First-principles data

| compound | system | functional | remark | infrared intensity I⊥ (per cell, field perpendicular to the surface plane) [km/mol] |
|---|---|---|---|---|
| otherwise clean Si(001)-(2×1) surface | band of the wag of SiH2 bonded to two Ge (one mode per cell) at the reacting site before the step SiH2* → SiH* + H* (bridging neighbouring atoms of two dimers in one row (Ge and Ge)), 2.4 nm² cell | DFT (PBEsol) | not checked against measurements | 0.0 |